{"compound": "Ba2Hf4O12PbSr", "space_group": "I4/mmm", "method": "r²SCAN", "energy of formation [eV per atom]": -3.5}
{"compound": "AsMnSbTi", "space_group": "P3m1", "method": "MACE-MPA-0 (machine-learned potential)", "energy of formation [eV per atom]": -0.4}
{"compound": "PdNiGe2 (palladium nickel germanide)", "space_group": "Pmn21", "method": "PET-OMat-S (machine-learned potential)", "energy of formation [eV per atom]": -0.3}
{"compound": "INTa", "space_group": "P3m1", "system": "isolated sheet, 1 layer", "method": "PET-OMat-S (machine-learned potential)", "remark": "doubtful: it includes the strain energy of another functional's geometry", "energy of formation [eV per atom]": -0.3}